{"compound": "amorphous In-Ga-Zn-O (In:Ga:Zn = 1:3:6)", "system": "In atom (bonded to 5 O; 2.65 Å from the defect) at interstitial H (charge +1; as a hydroxyl; nearest metals Ga at 2.4 Å, In at 2.6 Å, In at 2.6 Å, Zn at 2.7 Å and Zn at 2.9 Å)", "method": "HSE06 on r2SCAN geometries", "remark": "such values missed their lab check, which had only other elements; a learned potential made the glass", "quadrupole coupling C_Q of ¹¹⁵In [MHz]": 265}